wurtzite aluminium nitride in P6<sub>3</sub>mc, hexagonal, zinc in an interstitial position, charge +2; HSE; shortest Zn–Al interatomic distance 2.33 Å; Zn–Al stretching force constant for the nearest Al atom 8.6 eV/Å²; d(Zn–Al) for the 2nd–3rd nearest Al atoms 2.42 Å; radial force constant k<sub>r</sub> between Zn and each of the 2nd to 3rd closest neighbouring Al atoms 6.8 eV/Å²; zinc–aluminum separation for the 4th to 5th closest neighbouring aluminum atoms 2.47 Å; bond-stretching force constant k between Zn and its 4th through 5th closest Al atoms 6.3 eV/Å²